Simulation summary

Within r²SCAN, the (110) surface of Cu2SiSe2S in Cc, monoclinic is found to have a surface energy per unit area of 0.35 J m⁻².
Within r2SCAN+U+rVV10, the (010) surface of Cu2O in Cmme, orthorhombic is found to have a surface energy per unit area of 0.93 J m⁻².
Within r²SCAN, the (20-1) surface of NaBa24N8F23 in Cm, monoclinic (remark: may be polar) is found to have a surface energy per unit area of 0.22 J m⁻².
Within GGA-PBEsol, the (0001) surface of Y2Pt4GaPb in P-3m1, trigonal (another cut) is found to have a surface energy per unit area of 1.29 J m⁻².
Within r²SCAN, the (132) surface of Pb19SnO20 in P4, tetragonal is found to have a surface energy per unit area of 0.32 J m⁻².
Within r²SCAN, the (112) surface of MgCuZn in Imma, orthorhombic is found to have a surface energy per unit area of 1.40 J m⁻².
The (102) surface of Sr2MgHgP2F2 in P-4m2 was studied in r2SCAN+rVV10, where its surface energy per unit area equals 0.71 J m⁻².
The (101) surface of CaSc2O4 in Pnma, orthorhombic was studied in r2SCAN+rVV10, where its surface energy per unit area equals 1.71 J m⁻².
The (001) surface of RbYTi2O6 in P4/mmm was studied in r²SCAN (remark: may be polar), where its surface energy per unit area equals 1.60 J m⁻².
The (110) surface of Ba3SrIn4O10 in P42/mmc, tetragonal was studied in r²SCAN, where its surface energy per unit area equals 0.98 J m⁻².
The (10-12) surface of CoV3N4 in P63/mmc, hexagonal was studied in r²SCAN, where its surface energy per unit area equals 2.63 J m⁻².
Within r²SCAN, the (141) surface of TiNb2B4 in Immm, orthorhombic is found to have a surface energy per unit area of 3.26 J m⁻².
The (110) surface of TeSe2 in C2, monoclinic was studied in r²SCAN, where its surface energy per unit area equals 0.11 J m⁻².
Within r²SCAN, the (100) surface of RaCu2ThS4 in P21, monoclinic is found to have a surface energy per unit area of 0.45 J m⁻².
The (104) surface of Ti3W3Be4Si2 in Amm2, orthorhombic was studied in r²SCAN, where its surface energy per unit area equals 3.02 J m⁻².
The (210) surface of cubic perovskite SrGeO3 was studied in r²SCAN, where its surface energy per unit area equals 1.11 J m⁻².
Within r²SCAN, the (10-1) surface of ThHf2O6 in C2/m, monoclinic is found to have a surface energy per unit area of 0.96 J m⁻².
Within r²SCAN, the (101) surface of HfIrGe in Pnma, orthorhombic is found to have a surface energy per unit area of 1.92 J m⁻².
Within r²SCAN, the (010) surface of ReOs3Ir3 in Pbcm is found to have a surface energy per unit area of 3.34 J m⁻².
Within r2SCAN+rVV10, the (102) surface of CsIn3Br6 in Pnnm, orthorhombic (remark: perhaps lowered by a distortion) is found to have a surface energy per unit area of 0.23 J m⁻².
Within r²SCAN, the (10-10) surface of TaMoN2 in P-6m2 is found to have a surface energy per unit area of 2.01 J m⁻².
The (100) surface of Cu3PO4 in Pmn21, orthorhombic was studied in r2SCAN+U+rVV10, where its surface energy per unit area equals 0.83 J m⁻².
The (121) surface of SnSi9 in I-4, tetragonal was studied in r²SCAN, where its surface energy per unit area equals 1.50 J m⁻².
The (10-10) surface of NiAs-type MgSe was studied in r²SCAN, where its surface energy per unit area equals 0.69 J m⁻².